DFT results

compound & functional & remark & computed electronic band gap of the insulating layer [eV] \\
\hline
amorphous Sc0.7Ca0.3O1.35 in contact with 4H-SiC & dielectric-dependent PBE0 & a learned potential made the glass & 5.758 \\